First-principles data

At the BEEF-vdW level, AlGaSiO5 (Cmc21) (remark: doubtful: it includes the strain energy of another functional's geometry) shows a ΔH<sub>mix</sub> relative to Al<sub>2</sub>SiO<sub>5</sub> (Cmcm) and Ga<sub>2</sub>SiO<sub>5</sub> (Cmcm) of 3.184 meV per atom.